First-principles data

crystal & case & functional & remark & Bader effective charge of zirconium in the ground state [e] & Bader charge on Zr in the core-hole state, including the charge of the hole [e] & Bader electrons gained by the adsorbate upon core-hole creation (overestimates the charge transfer) \\
\hline
OH-terminated m-ZrO$_2$($\bar{1}$11) (4.5 bridging OH nm⁻²) & Zr atom (in C6H18N3Zr; bonded to 3 N, and to 2 O of the surface) of the adsorbed product of the step O-H* + Zr(NMe2)4 → O-Zr(NMe2)3* + HNMe2, adsorbate coverage of 0.75 per nm² & r2SCAN on r2SCAN+rVV10 geometries & the product may have lower forms & 2.43 & 2.38 & 0.41 \\